DFT results

Pd4CuSn in C2/m, neutral Va_Pd defect (next to 2 Cu, 7 Pd and 3 Sn), 36-atom cell, from the pure elements by DFT (r2SCAN) -> formation energy 1.02 eV
NaBe4As3 in R-3m, neutral O_i defect, 32-atom cell, from the pure elements by PBEsol+D3(BJ) (remark: doubtful: it includes the strain energy of another functional's geometry) -> formation energy -2.28 eV
Nb4GeSe8 in P-1, neutral Ge_Nb defect (site 1 of 2), 26-atom cell, from the pure elements by DFT-LDA (remark: doubtful: it includes the strain energy of another functional's geometry) -> formation energy 3.35 eV
tantalum tetrachloride in C2/m, neutral Va_Cl defect (site 1 of 3), 40-atom cell, Cl-rich by PET-OMat-S+D3(BJ) (machine-learned potential) -> formation energy 4.26 eV
Ca2MgPt7P3 in I-4m2, neutral Mg_i defect, 26-atom cell, from the pure elements by DFT (PBEsol) -> formation energy -0.14 eV
Tl2SeBr6 in I4/m, neutral Se_Br defect (site 1 of 2), 36-atom cell, from the pure elements by DFT-LDA (remark: doubtful: it includes the strain energy of another functional's geometry) -> formation energy 2.24 eV
Ba2Se3S in P1, neutral Ba vacancy (site 2 of 2), 36-atom cell, from the pure elements by DFT (r2SCAN) -> formation energy 6.92 eV
Ge4SSe3 in Pc, neutral Va_Ge defect (site 4 of 4), 32-atom cell, from the pure elements by r²SCAN+rVV10 -> formation energy 1.27 eV
Sc3ZrN4 in Cmmm, neutral Va_Sc defect (site 2 of 2), 32-atom cell, from the pure elements by DFT (PBEsol) -> formation energy 5.96 eV
TlMnVBr6 in P312, neutral Va_Br defect, 27-atom cell, from the pure elements by DFT (PBEsol) -> formation energy 1.89 eV
Hg3Zn5SSe7 in Pm, neutral Li_i defect, 32-atom cell, from the pure elements by DFT (r2SCAN) -> formation energy -0.29 eV
La3Rh9B2Ge in P-3m1, neutral Va_La defect (site 2 of 2), 30-atom cell, from the pure elements by optB88-vdW (remark: doubtful: it includes the strain energy of another functional's geometry) -> formation energy 6.44 eV
In2GaAlP4 in Amm2, neutral In vacancy, 32-atom cell, from the pure elements by PET-OMat-S (machine-learned potential) -> formation energy 4.02 eV
Zr2AgAl in P4/mmm, neutral Zr-on-Ag antisite, 32-atom cell, from the pure elements by DFT (r2SCAN) -> formation energy 0.94 eV
K4Ta3NbO12 in Im-3m, neutral Va_O defect (next to 1 Nb and 1 Ta), 40-atom cell, from the pure elements by vdW-DF-C09 (remark: doubtful: it includes the strain energy of another functional's geometry) -> formation energy 6.22 eV
In5AlP3As3 in P1, neutral Va_P defect (site 3 of 3), 24-atom cell, from the pure elements by DFT (PBEsol) -> formation energy 2.52 eV
Sc2Co2Si in C2/m, neutral Va_Si defect, 35-atom cell, from the pure elements by N12 (remark: doubtful: it includes the strain energy of another functional's geometry) -> formation energy 3.97 eV
Ca2MgAu3Al4 in P-4m2, neutral H interstitial, 30-atom cell, from the pure elements by hybrid DFT (HSE06) (remark: doubtful: it includes the strain energy of another functional's geometry) -> formation energy -0.20 eV
AgAl7 in P4/mmm, neutral Al_i defect, 32-atom cell, Al-rich by hybrid DFT (HSE06) (remark: doubtful: it includes the strain energy of another functional's geometry) -> formation energy 2.59 eV
Pb2CdSeTe2 in P3m1, neutral Va_Te defect (next to 3 Cd and 3 Pb), 24-atom cell, from the pure elements by MACE-MPA-0 (machine-learned potential) -> formation energy 1.29 eV
Ba2Cd2Sb3 in C2/m, neutral Cd vacancy (site 2 of 2), 28-atom cell, from the pure elements by PET-OMat-S (machine-learned potential) -> formation energy 1.26 eV
HfZr4TiSi4 in P4/m, neutral B_i defect, 30-atom cell, from the pure elements by SCAN+rVV10 (remark: doubtful: it includes the strain energy of another functional's geometry) -> formation energy -0.82 eV
TiCrAl6 in P4/mmm, neutral Va_Al defect (next to 8 Al and 4 Ti), 32-atom cell, from the pure elements by hybrid DFT (HSE06) (remark: doubtful: it includes the strain energy of another functional's geometry) -> formation energy 2.17 eV
TiTaNb3 in P-1, neutral Va_Ti defect, 30-atom cell, from the pure elements by r²SCAN+SOC (remark: doubtful: it includes the strain energy of another functional's geometry) -> formation energy 2.97 eV
UPd5Al2 in Fmmm, neutral N_i defect, 32-atom cell, from the pure elements by hybrid DFT (HSE06) (remark: doubtful: it includes the strain energy of another functional's geometry) -> formation energy 0.79 eV
Zr2CrIr2CuAl2 in P-4m2, neutral Cr_Cu defect, 32-atom cell, from the pure elements by DFT (r2SCAN) -> formation energy 0.27 eV
Y5Co2Pt in Fmmm, neutral Pt_Co defect, 32-atom cell, from the pure elements by SevenNet-0 (machine-learned potential) -> formation energy -2.01 eV
SnGe3Si in Cm, neutral Ge-on-Si antisite (site 2 of 2), 30-atom cell, from the pure elements by vdW-DF-cx (remark: doubtful: it includes the strain energy of another functional's geometry) -> formation energy -0.09 eV
Sn2GeSeTe2 in P3m1, neutral Sn_Te defect (site 3 of 4), 48-atom cell, from the pure elements by DFT (PBEsol) (remark: doubtful) -> formation energy 1.17 eV
V6PdAl in Pm-3, neutral Va_V defect, 32-atom cell, from the pure elements by hybrid DFT (HSE06) (remark: doubtful: it includes the strain energy of another functional's geometry) -> formation energy 2.66 eV
LaAuSi in P6_3mc, neutral Va_La defect, 24-atom cell, from the pure elements by optB88-vdW (remark: doubtful: it includes the strain energy of another functional's geometry) -> formation energy 4.29 eV
La3SbO7 in Cmcm, neutral La vacancy (7-fold site), 44-atom cell, from the pure elements by MACE-MPA-0 (machine-learned potential) -> formation energy 11.84 eV